## ordered Hf0.5Zr0.5O2 (space group Pc), Ta dopant on a Hf site, polar orthorhombic phase, Hf and Zr in alternate (001) planes, charge -2, spin 1/2, about C1 symmetry, nucleus: Zr with 7 O at 2.04 to 2.25 Å, 3.4 Å from the atom with the most spin
PBEsol on HSE06 geometries results
remark: this charge is never the stable one
atomic spin population (Voronoi partitioning): 0.022 electrons